formula  symmetry  system  theory  calculated E_g [eV]  experiment
hexagonal close-packed Ni  -  (10-11) surface, 5.6 Å film  PBEsol+DMFT  0.00  bulk Ni (Fm-3m): band gap 0 eV (a metal, no gap)
Au3NiPd2Sn6  C2/m, monoclinic  -  optB86b-vdW  0.00  -